La2ZnNiO6 in R-3, no. 148 | DFT-PBEsol | formation energy per atom: -2.34 eV/atom
W2Si in P-3m1, no. 164 | DFT (LDA) | formation energy per atom: 0.14 eV/atom
BaZnCuSi in R3m, no. 160 | hybrid DFT (HSE06) (remark: doubtful: it includes the strain energy of another functional's geometry) | formation energy per atom: -0.21 eV/atom
Mg2BeCd3Te6 in P3m1, no. 156 | DFT-PBEsol | formation energy per atom: -0.47 eV/atom
cubic antiperovskite Li3SeF | hybrid DFT (HSE06) | formation energy per atom: -2.01 eV/atom
YGa3Al2 in P-3m1, no. 164 | WC | formation energy per atom: -0.35 eV/atom
Ti2W2N3 in I4/mmm, no. 139 | OFR2 | formation energy per atom: -1.15 eV/atom
ZrTi2N3 in P-6m2, no. 187 | hybrid DFT (HSE06) | formation energy per atom: -1.70 eV/atom
Nb3CuRh2 in C2/m, no. 12 | hybrid DFT (HSE06) | formation energy per atom: -0.30 eV/atom
YAu4CuGa2 in P4/mmm | r²SCAN+SOC | formation energy per atom: -0.36 eV/atom
HgGa4P4Te in R3m, no. 160 | AM05 (remark: doubtful: it includes the strain energy of another functional's geometry) | formation energy per atom: -0.28 eV/atom
Au3TaS3Te in R3m, no. 160 | LDA+SOC (remark: doubtful: it includes the strain energy of another functional's geometry) | formation energy per atom: -0.32 eV/atom
Sn4BN3 in Pm-3m, no. 221 | PET-OMAD-S (machine-learned potential) | formation energy per atom: 0.42 eV/atom
Hf2ZrTaN4 in Pmm2, no. 25 | BLYP (remark: doubtful: it includes the strain energy of another functional's geometry) | formation energy per atom: -1.67 eV/atom
Mn3WB8 in Fmmm, no. 69 | MACE-MPA-0 (machine-learned potential) | formation energy per atom: -0.27 eV/atom
Sr2LuBiO6 in Fm-3m, no. 225 | hybrid DFT (HSE06) | formation energy per atom: -2.43 eV/atom